tetragonal strontium calcium bismuth oxide Sr3Ca2Bi2O2 (space group P-4m2)
functional: HSE06 hybrid DFT
formation energy: -1.80 eV/atom

Hf2Pt2Se7Te (space group P3m1)
functional: rVV10
lowest optical phonon at the zone centre (negative if imaginary): 17.10 cm⁻¹

T2-Al2C2Mg
functional: HSE06 hybrid DFT
theoretical band gap: 2.51 eV

tetragonal strontium iridium arsenide SrIr2As2 (space group I4/mmm)
functional: DFT (PBEsol)
formation energy: -0.60 eV/atom

tetragonal iron orthotantalate (space group I-4m2)
functional: HSE06 hybrid DFT
volume: 12.3 Å³/atom

orthorhombic Al2CaSe2Te2 (space group Pnc2)
functional: DFT (PBEsol)
mean electron effective mass: 0.37 m_e

orthorhombic AlGa3P3Sb (space group Amm2)
functional: PET-OMAD-S (machine-learned potential)
shear modulus (Hill average): 37.15 GPa
Young's modulus (Hill average): 94.45 GPa
Poisson's ratio (Hill average): 0.271
Vickers hardness (empirical estimate): 5.610 GPa
longitudinal speed of sound in a polycrystal: 5.294 km/s
transverse speed of sound in a polycrystal: 2.967 km/s

TaCoNi2 (space group Fmmm)
functional: r2SCAN meta-GGA
volume: 11.9 Å³/atom